Calculated properties

formula & symmetry & system & theory & result \\
\hline
HMnNiO$_3$ & Cmc2$_1$, no. 36 & neutral vacant Mn site, 24-atom simulation cell & PBEsol & net spin moment of the cell 3 μB; largest spin moment on one atom 2.430 μB \\
Pd$_3$Au$_2$In$_2$Sn & R3m, no. 160 & - & r2SCAN & lattice constant a 4.419 Å; lattice constant c 27.30 Å \\